First-principles data

At the DFT-r2SCAN level, a germanium dopant on a tantalum site in N2 Ta1 Ti1 (I4_1/amd, no. 141) (an ordered alloy) shows a net Bader charge of germanium of 1.85 e, a local magnetic moment on Ge of 0 μ_B, a trace of the relaxation volume tensor of -0.2 Å3 and a minimum Ge-N distance of 2.03 Å.

According to r2SCAN on r2SCAN+rVV10 geometries, a surface Ge atom (bonded to O, Ge and 2 Si; 2.8 Å below the adsorbate-free surface's top heavy atom) beside reacted F2 (split into 2 × F (on Si)) on Si0.5Ge0.5(100) with every Si–Ge dimer saturated by OH (on Si) and H (on Ge), adjacent dimers in a row oppositely oriented (coverage 0.82 per nm²) (remark: one random arrangement of the alloy; other products may be lower) has a Bader atomic charge q(Ge) in the electronic ground state of 0.40 e and a Bader charge of Ge with the core hole (hole charge included) of 0.02 e.

According to DFT-r2SCAN, the oxygen vacancy complexed with a germanium dopant on a lanthanum site in A-type La2O3 (charge -1, on the O site with 4 La at 2.37 to 2.45 Å, atom: Ge with 2 O at 1.98 to 2.08 Å, part of the defect) has a ground-state q_Bader(Ge) of 0.16 e.

According to r2SCAN on r2SCAN+rVV10 geometries, a surface Ge atom (bonded to 2 Ge, and to 2 O of the adsorbate; 1.6 Å below the adsorbate-free surface's top heavy atom) beside reacted RuO4 (turned into HO4Ru (with H from the slab, on Ge)) on Ge(100)-(2×1) with one OH and one H coadsorbed on each dimer in a non-alternating arrangement along the row (coverage 0.78 per nm²) (remark: other products may be lower) has a Bader atomic charge q(Ge) in the electronic ground state of 1.12 e and a Bader charge of Ge with the core hole (hole charge included) of 1.04 e.